Calculated properties

Compound & Space group & Case & Method & Calculated E_g [eV] & experiment \\
\hline
GeSe2 & I-42d & +1.5% biaxial strain in the (110) plane & r2SCAN+D3(BJ)-ATM & 2.03 & unstrained GeSe2 (amorphous): optical gap = 2.2 eV (optical absorption) \\
InPO2S2 & P1 & on the lattice of GaPO2S2 & DD-RSH-CAM & 4.55 & - \\
SrK2O2 & C2/m & - & HSE06+D3(BJ) & 1.36 & - \\
NaYIn2Br6 & R3 & +5.4% shear strain between [0001] and [11-20] & GGA-PBEsol & 3.10 & - \\